DFT results

Formula & System & Functional & Remark & Bader charge of the As atom in charge state +1 [e] \\
\hline
greenockite (CdS) & arsenic dopant on a sulfur site (As_S) & r2SCAN+rVV10 & this charge state isn't settled & -0.42 \\